First-principles data

β-phase Ga2O3 (C2/m) at a doping level of 3.2×10²¹ cm⁻³ (Se substituting for 5.56% of the O atoms) (periodic neutral doping, site next to 3 Ga atoms (1 tetrahedral), host r2SCAN lattice, without spin-orbit coupling) was studied in TASK on r2SCAN geometries (remark: not checked against measurements; the valence band edge is ill-defined), where its calculated mean energy of the third-lowest impurity band in the gap (above the valence band edge) equals 1.09 eV, its calculated bottom of the third-lowest impurity band in the gap (above the valence band edge) equals 0.92 eV, its calculated top of the third-lowest impurity band in the gap (above the valence band edge) equals 1.35 eV, its filling of the third-lowest impurity band in the gap equals 100 %, its share on Se of the third-lowest impurity band in the gap equals 40 % and its share on Se's neighbors of the third-lowest impurity band in the gap equals 8 %.